* diamond cubic silicon in No. 227, Cd at a substitutional site (CdSi): DFT-r2SCAN (remark: this charge state isn't settled; may be far off, from a poor partition) Bader charge on Cd for defect charge state q = 0 -0.04 e
* hexagonal lanthanum oxide in No. 164, Cd atom occupying a La lattice site (CdLa): DFT-r2SCAN (remark: this charge state isn't settled) Bader charge on Cd for defect charge state q = +2 1.26 e
* (111) CdF2 surface, top Cd atom (originally bonded to 7 F) carrying 2 hfac (the surface has 2 F fewer), lateral cell area of 1.50 nm²: r²SCAN+rVV10 Bader charge of the Cd atom 1.52 e, sum of the Bader charges of the ligands -1.53 e, Cd atom outward displacement 0.18 angstrom, length of the shortest bond between Cd and a surface atom 2.26 angstrom, no. of Cd-surface bonds left 5
* ordered Ge0.25Si0.75 in No. 115, Cd atom occupying a Si lattice site (CdSi), ordered alloy, 2g site coordinated by 2 Si and 2 Ge, mean distance 2.38 Å: DFT-r2SCAN (remark: may be far off, from a poor partition) Bader charge on Cd for defect charge state q = -1 0.07 e, Bader charge on Cd for defect charge state q = -2 0.06 e
* B-Ta2O5 in C2/c, Cd on Ta's site: DFT-r2SCAN Bader charge on Cd for defect charge state q = +3 1.41 e, Bader charge on Cd for defect charge state q = +2 1.41 e, Bader charge on Cd for defect charge state q = +1 1.41 e, Bader charge on Cd for defect charge state q = -3 1.41 e